Simulation summary

LDA gives tetragonal cesium silver iodide (Cs3Ag2I) in P4/mmm (remark: doubtful: it relaxed to a cell whose proportions differ from the given one's by over 8%) a lowest optical phonon at the zone centre (negative if imaginary) of 27.41 cm⁻¹.

PBEsol gives orthorhombic Rb2CuAgHfTe4 in C222 (at a pressure of 3 GPa) a theoretical band gap of 1.0 eV.